Computed values

Calculations on La2YMgO5Cl [Pcca] with r²SCAN+rVV10 yield a bulk modulus of 98 GPa.
With RPBE, we obtain for the (001) facet of Ni-Pt compound Ni5Pt4 [C2/m] (slab: large) a DFT-RPBE adsorption energy E_ads of O of 1.57 eV.
With r2SCAN meta-GGA, we obtain for Cu3GeS4 [I-42m] a mass density of 4.53 g/cm³, a formation energy with respect to competing phases of -17 meV/atom, a cohesive energy per atom of 3.85 eV/atom and a density of states at the Fermi level of 0.59 per eV per atom.
With r2SCAN meta-GGA, we obtain for the (100) surface of LiMg4RhF12 [I41md] a γ_surf of 0.86 J/m2.